formula, space group, system, functional, result
cubic Hf4NiPd7Al4, "P-43m, cubic", -, r2SCAN, density of states within about 0.4 eV of the Fermi level 0.536 states/eV per atom
trigonal ordered Cs1.5Rb0.5KAs, "P3m1, trigonal", at the lattice parameters of Cs3RbK2Sb2, HSEsol, theoretical band gap 0.29 eV
scheelite-type SrWO4, -, -, PBEsol, electron effective mass 2.92 electron masses
beta-MoGe2, I4/mmm, -1.5% uniaxial strain along [100], r2SCAN, "density of states within about 0.2 eV of the Fermi level 0.175 states/eV per atom; mean Fermi velocity 4.181 10⁵ m/s; energy relative to the unstrained cell 3.457 meV/atom; uniaxial stress, positive in tension -4.552 GPa"
hexagonal K2NaBi, "P6_3/mmc, hexagonal", -, BEEF-vdW, bulk modulus 12 GPa
tetragonal Zn2InBi2, "I4/mmm, tetragonal", -, HSE06, lowest optical phonon at the zone centre (negative if imaginary) 42.62 cm⁻¹
trigonal Y2NOCl, "P3m1, trigonal", -, PBEsol, formation energy -2.60 eV per atom
tetragonal V4Co4Zn3Cu, "I4mm, tetragonal", -, r2SCAN, density 8.081 g/cm³; mean distance to the nearest neighbour 2.437 Å; lattice constant a 4.028 Å; lattice constant c 17.71 Å; mean distance from the Co site to its 14 nearest neighbours 2.652 Å